Computed values

| compound | system | functional | remark | result |
|---|---|---|---|---|
| SiO2/Si(001) (model 3) | Si atom (bonded to 4 Si at 2.39 to 2.56 Å; 1.9 Å from the defect's centre; 3.5 Å into the Si from the interface) at a Si vacancy with added H (charge +1; 3.1 Å into the Si from the interface) in a stack | PBEsol ΔSCF on HSE06 geometries | atoms' shifts narrowly missed their lab check; one small model of the interface; atoms move off their sites; the frozen core made Si's shifts 12% too large in test molecules | Si 2p CLS vs. the same atom with the defect absent 0.44 eV; contribution of initial-state effects to the silicon 2p XPS shift compared with the same atom without the defect 0.83 eV; final-state component of the Si 2p CLS vs. the same atom in the defect-free cell -0.39 eV |
| nitrided SiO2 on the polar faces of 4H-SiC | Si atom (bonded to 2 O at 1.64 to 1.66 Å, 1 N at 1.80 Å and 1 Si at 2.58 Å; 1.5 Å from the defect's centre; 2.6 Å into the amorphous SiO2 from the interface at the Si face (0001) of 4H-SiC) at an O vacancy (charge 0; 3.9 Å into the amorphous SiO2 from the interface at the Si face (0001) of 4H-SiC) in a stack | r2SCAN ΔSCF on HSE06 geometries | atoms' shifts narrowly missed their lab check; one small model of the interface; the frozen core made Si's shifts 12% too large in test molecules | Si 2p CLS vs. the same atom with the defect absent -0.74 eV |
| amorphous HfO2 on amorphous SiO2 | Si atom (bonded to 4 O at 1.59 to 1.67 Å; 2.2 Å from the defect's centre; 1.0 Å into the amorphous SiO2 from the interface) at interstitial H (charge +1; 0.1 Å into the amorphous SiO2 from the interface) in a stack | PBEsol ΔSCF on HSE06 geometries | atoms' shifts narrowly missed their lab check; one small model of the interface; the frozen core made Si's shifts 12% too large in test molecules | Si 2p CLS vs. the same atom with the defect absent 0.96 eV; contribution of initial-state effects to the silicon 2p XPS shift compared with the same atom without the defect 0.90 eV; final-state component of the Si 2p CLS vs. the same atom in the defect-free cell 0.06 eV |
| SiO2 over Si3N4 | Si atom (bonded to 4 N at 1.66 to 1.74 Å; 3.1 Å from the defect's centre; 6.8 Å into the amorphous Si3N4 from the other interface) at an N vacancy (charge -3; 4.6 Å into the amorphous Si3N4 from the interface) in a stack | r2SCAN ΔSCF on HSE06 geometries | atoms' shifts narrowly missed their lab check; one small model of the interface; atoms move off their sites; the frozen core made Si's shifts 12% too large in test molecules | Si 2p CLS vs. the same atom with the defect absent -2.99 eV |